ordered Ba₀.₅Ca₀.₅Si₂ [No. 20], +2.25% biaxial strain in the (010) plane, other dimensions held by SevenNet-0 (machine-learned potential) → strain energy 8.047 meV per atom, mean in-plane stress (negative in compression) 2.298 GPa
lead(II) bromide [No. 62], -1% uniaxial strain along [100] by r²SCAN+rVV10 → strain energy 0.304 meV per atom, uniaxial tensile stress (negative in compression) -0.214 GPa
Mg₃InGaO₆ [No. 160], -4.5% uniaxial strain along [0001] by PBEsol → strain energy 13.13 meV per atom, uniaxial tensile stress (negative in compression) -7.610 GPa
NaMgAs [No. 129], -0.5% uniaxial strain along [100] by r2SCAN → strain energy 0.140 meV per atom, uniaxial tensile stress (negative in compression) -0.395 GPa
FeNiO₂ [No. 12], -0.75% uniaxial strain along [010] by CHGNet 0.3.0 (machine-learned potential) (remark: doubtful: it relaxed to a cell whose proportions differ from the given one's by over 8%) → strain energy 0.206 meV per atom, uniaxial tensile stress (negative in compression) -0.766 GPa
In2Ga3Sb5 [I-4m2], +0.8% biaxial strain in the (001) plane by vdW-DF-cx (remark: doubtful) → strain energy 0.803 meV per atom
K2PdCl4 [P4/mmm], +1.2% biaxial strain in the (100) plane by PBEsol → strain energy 0.592 meV per atom, mean in-plane stress (negative in compression) 0.363 GPa
In₈Te₂Se₃S₃ [No. 6], +1.5% biaxial strain in the (001) plane, other dimensions held by PBE+D3(BJ) → strain energy 2.654 meV per atom, mean in-plane stress (negative in compression) 1.201 GPa
BiSb₃Se₄Te₂ [No. 6], +3% biaxial strain in the (001) plane, other dimensions held by MACE-MPA-0+D3(BJ) (machine-learned potential) → strain energy 14.12 meV per atom, mean in-plane stress (negative in compression) 2.466 GPa
AgLiClBr [No. 156], +3% biaxial strain in the (10-10) plane, other dimensions held by PET-OMAD-S (machine-learned potential) → strain energy 7.124 meV per atom, mean in-plane stress (negative in compression) 1.451 GPa
CdZn5S5Se [P3m1], -0.8% biaxial strain in the (10-10) plane by PET-OMat-S (machine-learned potential) → strain energy 1.020 meV per atom, mean in-plane stress (negative in compression) -0.943 GPa
zinc sulphide [No. 156], -3% biaxial strain in the (0001) plane by PET-OMAD-S+D3(BJ) (machine-learned potential) → strain energy 17.59 meV per atom, mean in-plane stress (negative in compression) -5.165 GPa